Simulation summary

With LAK on r2SCAN geometries, we obtain for an In atom (bonded to 6 O; 3.64 Å from the defect) at an O vacancy holding one H (charge +1; as H on metal; the missing O was bonded to 3 In; nearest metals In at 2.1 Å, In at 2.2 Å, In at 2.3 Å, In at 3.1 Å and In at 3.2 Å) in amorphous In2O3 (remark: such values missed their lab check, which had only other elements; a learned potential made the glass; the sign means little, as η is near 1) a ¹¹⁵In NMR quadrupolar coupling parameter C_Q of -279 MHz.